Computed values

| Crystal | Case | Theory | Remark | Result |
|---|---|---|---|---|
| NF3(ads) on a-SiO2, Si-CH3 site density 4.1 /nm² | coverage 0.69 per nm², reacted: split into CH3NF2 (with CH3 from the surface, unbound) and F (on Si), 1 F-N bond opened | rev-vdW-DF2//r2SCAN+rVV10 | not checked against measurements; one small patch, and a learned potential made the glass; other products may be lower | reactive adsorption energy from the gas (negative if exothermic) -3.26 eV |
| the aqueous reaction HCl + Ga(OH)2(OGa(OH)2(H2O))(H2O) → GaCl(OH)2(H2O) + Ga(OH)3(H2O) | undissociated molecules at 1 mol/L in pure water, no explicit solvent | DLPNO-CCSD(T)/CBS//B3LYP-D4 plus ωB97M-V/SMD solvation | checked against only a few measurements | ΔG_rxn at 25 °C -29.4 kJ mol⁻¹ |